Computed values

Formula	Case	Theory	Remark	Classical electron-capture energy barrier from the crossing of the configuration-coordinate curves, initial charge +4 [eV]	Electron capture barrier from Marcus theory (initial charge state +4) [eV]
monoclinic gallium oxide	C_i center, spin state with total moment 0 μB for defect charge +4 and 1 μB for defect charge +3	HISS	one charge is never the lowest (negative U); from an extrapolated curve; such barriers missed their lab check, and real ones can be far lower	0.00	0.01